Computed values

Formula & Symmetry & Functional & Result \\
\hline
ordered ScTiGe0.5Si0.5 & P4mm, No. 99 & r2SCAN meta-GGA & largest magnetic moment from the spin density integrated over an atomic sphere 0.67 μ_B \\
Y6CoBr10 & P-1 & r²SCAN+rVV10 & largest magnetic moment from the spin density integrated over an atomic sphere 0.40 μ_B \\
Ba3FeO5 & Pnma, No. 62 & r²SCAN+U & largest magnetic moment from the spin density integrated over an atomic sphere 3.01 μ_B; min E(other magnetic orders) − min E(altermagnetic orders) -3.3 meV per magnetic atom \\
TcBr4 & Pbca & r²SCAN+rVV10 & largest magnetic moment from the spin density integrated over an atomic sphere 1.98 μ_B; min E(other magnetic orders) − min E(altermagnetic orders) -4.3 meV per magnetic atom \\
CeNiSi2 & Cmcm, No. 63 & r2SCAN meta-GGA & largest magnetic moment from the spin density integrated over an atomic sphere 0.65 μ_B \\
Mg2CoCr3S8 & R-3m, No. 166 & r2SCAN meta-GGA & largest magnetic moment from the spin density integrated over an atomic sphere 2.76 μ_B \\
Co2NiZn & P4mm & r2SCAN meta-GGA & largest magnetic moment from the spin density integrated over an atomic sphere 2.02 μ_B \\
CaMnCoAs2 & Cm & r2SCAN meta-GGA & largest magnetic moment from the spin density integrated over an atomic sphere 3.63 μ_B \\
CuPtO2 & Pmmm, No. 47 & r²SCAN+U & largest magnetic moment from the spin density integrated over an atomic sphere 0.42 μ_B \\
chromium(II,III) oxide & I4_1/amd, No. 141 & r²SCAN+U & largest magnetic moment from the spin density integrated over an atomic sphere 3.02 μ_B; average spin splitting in the highest 1 eV of occupied states 0.031 eV; mean spin-splitting energy over the first 1 eV of the unoccupied bands 0.054 eV; min E(other magnetic orders) − min E(altermagnetic orders) 5.4 meV per magnetic atom \\
CaAg2ZnF8 & P-1, No. 2 & r2SCAN meta-GGA & largest magnetic moment from the spin density integrated over an atomic sphere 0.57 μ_B \\
Na2Pb3PuS6 & C2/m, No. 12 & r²SCAN+rVV10 & largest magnetic moment from the spin density integrated over an atomic sphere 4.10 μ_B \\